Computed values

* Ruddlesden-Popper-type Sr2TiO4 with 1 K and 1 Ta substituting for Sr and Ti, respectively, per 4 formula units, lowest-energy configuration found, zero stress, space group Pmm2: r2SCAN+rVV10 (remark: not checked against measurements) effective coordination number of K 8.7, maximum K displacement from the ideal position 0.13 Å, average length of the bonds to titanium 1.953 Å, shortest Ti bond length 1.883 Å, effective coordination number of Ti 5.9, maximum Ti displacement from the ideal position 0.05 Å